{"formula": "SrPdGa2Ge", "sg": "Imm2, orthorhombic", "xc": "r²SCAN", "Sr 4d projected DOS at the Fermi level (states/eV per Sr atom)": 0.28, "Pd 4d projected DOS at the Fermi level (states/eV per Pd atom)": 0.23, "Ga 4s projected DOS at the Fermi level (states/eV per Ga atom)": 0.035, "Ga 4p projected DOS at the Fermi level (states/eV per Ga atom)": 0.23, "Ge 4s projected DOS at the Fermi level (states/eV per Ge atom)": 0.030, "Ge 4p projected DOS at the Fermi level (states/eV per Ge atom)": 0.29}